Calculations on MoOCl4 adsorbed on NH2-terminated α-cristobalite SiO2(101) (4.9 NH2/nm²) (1.63 nm² periodic slab, gas held at 10 Pa) with transition-state theory on HSE06-D3(BJ)//r2SCAN+rVV10 (remark: not checked against measurements; the slab has a lower form; the surface is metastable, as it has a lower form) yield a log10 of the equilibrium fractional coverage of the molecular (non-dissociated) precursor state at 250 °C, ignoring its reactions of -1.5.
Calculations on tetrakis(dimethylamido)hafnium adsorbed on a full inhibitor layer of tris(dimethylamino)(methyl)silane (bound by SiMe(NMe2)3 → SiC5H15N2* + C2H6N*; 1.3 per nm²), less one molecule per cell, on bare (110) face of tungsten (1.48 nm² periodic slab, gas held at 10 Pa) with transition-state theory on optB88-vdW//r2SCAN+rVV10 (remark: not checked against measurements; with estimated vibrations) yield a log10 of the equilibrium fractional coverage of the molecular (non-dissociated) precursor state at 250 °C, ignoring its reactions of -2.5.
Calculations on trimethylgallium adsorbed on a full inhibitor layer of butanethiol (bound by BuSH + OH* → C4H9S* + H2O; 3.3 per nm²), less one molecule per cell, on amorphous HfO2 with 6.7 OH per nm² (1.19 nm² cell, gas at 10 Pa) with transition-state theory on r2SCAN+rVV10 (remark: not checked against measurements; one patch of a glass that a learned potential made; with estimated vibrations) yield a log10 of the equilibrium fractional coverage of the molecular (non-dissociated) precursor state at 250 °C, ignoring its reactions of -5.5.
With transition-state theory on r2SCAN+rVV10, we obtain for H2 adsorbed on TiN(111), with a full layer of O in the places of the next N, and H on one O in three, carrying the product of O-H* + Mo(NMe2)4 → O-Mo(NMe2)3* + HNMe2 (0.93 nm² periodic slab, gas held at 10 Pa) (remark: not checked against measurements; the precursor's own reaction is doubtful) a log10 of the equilibrium fractional coverage of the molecular (non-dissociated) precursor state at 250 °C, ignoring its reactions of -7.7.